With transition-state theory on rev-vdW-DF2//r²SCAN+rVV10, we obtain for the reaction O-[C6H15Si]* + Ru(EtCp)2 → O-Ru(EtCp)* + [C6H15Si]EtCp (Ru(EtCp)2 = bis(ethylcyclopentadienyl)ruthenium) at a full inhibitor layer of butyl(dimethylamino)dimethylsilane (bound by SiMe2(nBu)(NMe2) + H* → SiC6H15* + C2H7N; 2.1 per nm²), less one molecule per cell, on amorphous SiO<sub>2</sub> with 4.1×10¹⁴ OH/cm² (10 Pa gas pressure, 1.45 nm² cell) (remark: not checked against measurements; a higher saddle may lie on the way; from a constrained structure, not a true saddle; one patch of a glass that a learned potential made; the slab has a lower form; with estimated vibrations) a base-10 logarithm of the per-site net rate in s⁻¹ at 150 °C, assuming no competing reactions of -39.3, a base-10 logarithm of the per-site net rate in s⁻¹ at 250 °C, assuming no competing reactions of -32.2 and a base-10 logarithm of the per-site net rate in s⁻¹ at 350 °C, assuming no competing reactions of -27.4.
Calculations on the reaction [C2H3O2]* + Hf(MeCp)2Me(OMe) → Me* + [C2H3O2]Hf(MeCp)2(OMe) (Hf(MeCp)2Me(OMe) = methoxo(methyl)bis(methylcyclopentadienyl)hafnium) at a full inhibitor layer of acetic acid (bound by AcOH + NH2* → C2H3O2* + NH3; 4.3 per nm²) on amorphous Si<sub>3</sub>N<sub>4</sub> with 4.3 NH<sub>2</sub> and 4.3 NH per 100 Å² of surface (10 Pa gas pressure, 1.16 nm² cell) with transition-state theory on optB88-vdW//r²SCAN+rVV10 (remark: not checked against measurements; an unconfirmed saddle; its edge-sharing tetrahedra may be unusually reactive; one patch of a glass that a learned potential made; the separated products may be too high; the slab has a lower form; with estimated vibrations) yield a base-10 logarithm of the per-site net rate in s⁻¹ at 150 °C, assuming no competing reactions of -27.7, a base-10 logarithm of the per-site net rate in s⁻¹ at 250 °C, assuming no competing reactions of -23.4 and a base-10 logarithm of the per-site net rate in s⁻¹ at 350 °C, assuming no competing reactions of -20.5.